DFT results

When Sc3Mg2Ag3 [Immm] is calculated with r²SCAN, the second-order elastic constant C44 is 12.4 GPa, the second-order elastic constant C55 is 50.7 GPa and the second-order elastic constant C66 is 44.0 GPa.
We ran r2SCAN+rVV10 on Ba6PtP2 [C2/m] and found that its second-order elastic constant C44 is 5.8 GPa, its second-order elastic constant C55 is 10.7 GPa, its second-order elastic constant C66 is 6.3 GPa, its second-order elastic constant C15 is 1.4 GPa, its second-order elastic constant C25 is 2.8 GPa and its second-order elastic constant C35 is 4.6 GPa.
When Y3Ni2Ga4 [C2/m, No. 12] is calculated with r²SCAN, the second-order elastic constant C44 is 61.6 GPa, the second-order elastic constant C55 is 42.3 GPa, the second-order elastic constant C66 is 50.6 GPa, the second-order elastic constant C15 is -17.0 GPa, the second-order elastic constant C25 is -8.6 GPa and the second-order elastic constant C35 is -18.2 GPa.
When EuCuP [P63/mmc, No. 194] is calculated with r²SCAN, the second-order elastic constant C11 is 181 GPa, the second-order elastic constant C12 is 41.6 GPa, the second-order elastic constant C13 is 43.5 GPa, the second-order elastic constant C33 is 115 GPa and the second-order elastic constant C44 is 51.3 GPa.
We ran r²SCAN on PdPt9Zn2 [P4/mmm, No. 123] and found that its second-order elastic constant C11 is 307 GPa, its second-order elastic constant C12 is 208 GPa, its second-order elastic constant C13 is 206 GPa, its second-order elastic constant C33 is 316 GPa, its second-order elastic constant C44 is 94.9 GPa and its second-order elastic constant C66 is 97.6 GPa.
When Zr3PdPt2ZnIn2 [Amm2, No. 38] is calculated with r²SCAN, the second-order elastic constant C44 is 67.0 GPa, the second-order elastic constant C55 is 78.7 GPa and the second-order elastic constant C66 is 75.9 GPa.
We ran r2SCAN+rVV10 on MnN4H8Cl2 [C2/m, No. 12] and found that its second-order elastic constant C11 is 53.6 GPa, its second-order elastic constant C12 is 18.5 GPa, its second-order elastic constant C13 is 19.0 GPa, its second-order elastic constant C22 is 40.0 GPa, its second-order elastic constant C23 is 18.3 GPa and its second-order elastic constant C33 is 62.3 GPa.
When Hf3PdPt2ZnIn2 [Amm2, No. 38] is calculated with r²SCAN, the second-order elastic constant C44 is 68.6 GPa, the second-order elastic constant C55 is 87.0 GPa and the second-order elastic constant C66 is 83.4 GPa.
When K3(B12H12)Br [R-3m, No. 166] is calculated with r²SCAN, the second-order elastic constant C11 is 31.5 GPa, the second-order elastic constant C12 is 12.9 GPa, the second-order elastic constant C13 is 11.8 GPa, the second-order elastic constant C33 is 28.2 GPa, the second-order elastic constant C44 is 15.5 GPa and the second-order elastic constant C14 is 2.9 GPa.
When MgGa [I41/a, No. 88] is calculated with r²SCAN, the second-order elastic constant C11 is 91.9 GPa, the second-order elastic constant C12 is 29.1 GPa, the second-order elastic constant C13 is 44.8 GPa, the second-order elastic constant C33 is 96.8 GPa, the second-order elastic constant C44 is 35.2 GPa and the second-order elastic constant C66 is 9.9 GPa.
When BaSnF4 [P4/nmm] is calculated with r2SCAN+rVV10, the second-order elastic constant C11 is 109 GPa, the second-order elastic constant C12 is -0.3 GPa, the second-order elastic constant C13 is 25.3 GPa, the second-order elastic constant C33 is 35.6 GPa, the second-order elastic constant C44 is 18.6 GPa and the second-order elastic constant C66 is 15.2 GPa.
When Mg2NiSi2 [C2/m] is calculated with r²SCAN, the second-order elastic constant C11 is 159 GPa, the second-order elastic constant C12 is 45.4 GPa, the second-order elastic constant C13 is 83.2 GPa, the second-order elastic constant C22 is 191 GPa, the second-order elastic constant C23 is 55.6 GPa and the second-order elastic constant C33 is 148 GPa.